formula; system; functional; remark; result
initially clean Cu(100) after adsorption of 11.8 Cl atoms per nm²; removal of one surface atom as CuCl(g), simulation cell with a 1.01 nm² cross-section parallel to the surface; r2SCAN+rVV10; "not checked against measurements; a rebuilt layer, which a real surface needn't reach; an upper bound"; energy cost of removal at the easiest site found, with any ligands abstracted from the surface 3.02 eV
dissociation of SiClOCH(CH₂N(CH₃)₂)(CH₃)* into SiOCH(CH₂N(CH₃)₂)(CH₃)* and Cl* on Ni/Si-terminated NiSi(111); -; RPBE//rev-vdW-DF2; not checked against measurements; energy of reaction with all species adsorbed separately -0.77 eV
wurtzite Al₀.₇₅Sc₀.₂₅N containing 8.33 at.% gallium relative to total cations; (0001) growth plane, +1% biaxial strain, disorder represented by a single quasi-random Al₃₂Sc₁₂Ga₄N₄₈ supercell; r2SCAN+rVV10; not checked against measurements; longitudinal sound velocity v_33^D 8.92 km/s
β-Si₃N₄ (0001) with surface densities of 6.0 nm⁻² for NH₂ and 6.0 nm⁻² for NH; "C atom (in C6H18N3Ti; bonded to 3 H and N; one of 6 alike) of the adsorbed product of the step N-H* + Ti(NMe2)4 → N-Ti(NMe2)3* + HNMe2, adsorption density 0.67 nm⁻²"; r2SCAN ΔSCF on r2SCAN+rVV10 geometries; "its lab check passed, but had no case like this; the product may have lower forms"; binding energy E_b of the carbon 1s level with respect to the vacuum level of the surface without adsorbates (calibrated to one measured line) 289.93 eV
the reaction CNH* → CN* + H* on Ni-terminated δ-Ni2Si(100) (axes b < a < c); -; harmonic transition-state theory on rev-vdW-DF2; this method missed its lab check on barriers; "log10 k_fwd (s⁻¹) at 200 °C 5.1; log10 k_fwd (s⁻¹) at 300 °C 6.6; log10 k_fwd (s⁻¹) at 400 °C 7.6; log10 k_b (s⁻¹ per site, unit coverages) at 300 °C 4.4"
Al₀.₂₅Ga₀.₇₅N/SiO₂ heterostructure formed on the polar surfaces of Al₀.₂₅Ga₀.₇₅N; "Si atom (bonded to 4 O at 1.59 to 1.67 Å; 2.3 Å into the amorphous SiO2 from the interface at the N face (000-1) of Al0.25Ga0.75N) in a stack"; HSE06; one small model of the interface; q_IAO(Si) in the ground state 1.78 e
fragmentation of gaseous RhF(OH) into RhF and OH⁻ upon electron capture; -; r2SCAN-D4//ωB97X-D3(BJ); "not checked against measurements; an electronic state is unsure"; E_th (thermochemical, 0 K) 1.95 eV
Al in place of one Pd atom 2.3 Å below the Pd(111) surface; -; r2SCAN+rVV10 on rescaled rev-vdW-DF2 geometries; the same calculation in rev-vdW-DF2 missed its lab check on pure metals; "formation energy of substitutional Al on the Pd site (referenced to the elemental solids) -3.06 eV; segregation energy E_seg with respect to the same type of site at a depth of 4.5 Å (negative if this site is favoured) -0.15 eV"